## β-Si3N4(0001) with 6.0 OH and 6.0 NH per nm², carrying the product of O-H* + MoO2(acac)2 → O-MoO2(acac)* + Hacac, H2 adsorbed, slab cell with a surface area of 1.50 nm²
r2SCAN+rVV10 results
remark: not checked against measurements; the slab has a lower form
ΔE$_{ads}$ for the molecularly adsorbed state (negative = stable): -0.05 eV

## OH-terminated amorphous SiO$_2$ (4.1 OH nm⁻²), bis(ethylbenzene)molybdenum adsorbed on a full inhibitor layer of bis(dimethylamino)dimethylsilane (bound by SiMe2(NMe2)2 + H* → SiC4H12N* + C2H7N; 2.1 per nm²), slab cell with a surface area of 1.45 nm²
HSE06-D3(BJ)//r2SCAN+rVV10 results
remark: not checked against measurements; one patch of a glass that a learned potential made; the slab has a lower form
ΔE$_{ads}$ for the molecularly adsorbed state (negative = stable): -0.76 eV

## bare W(110), (1-ethyl-1,4-cyclohexadiene)(ethylbenzene)ruthenium adsorbed, 1.13 nm² cell
optB88-vdW//r2SCAN+rVV10 results
remark: not checked against measurements; crowded by its periodic images; the adsorbed molecule has a nearly broken bond
ΔE$_{ads}$ for the molecularly adsorbed state (negative = stable): -4.53 eV

## bare Ru(0001) slab, RuO4 adsorbed on a full inhibitor layer of butylphosphonic acid (bound by BuPO3H2 → PC4H10O3* + ½ H2; 5.7 per nm²), slab cell with a surface area of 1.57 nm²
optB88-vdW//r2SCAN+rVV10 results
remark: not checked against measurements; the adsorbed precursor is ionized, so this holds only at about one per cell; the reference layer relaxed to a lower form
ΔE$_{ads}$ for the molecularly adsorbed state (negative = stable): -1.17 eV